First-principles data

Sn4GeC3 [P-43m] by revTPSS (remark: doubtful: it includes the strain energy of another functional's geometry) => formation energy 0.7 eV per atom
ZnMn2O4 [Fddd] by PBE+U => largest spin moment on one atom 3.850 μB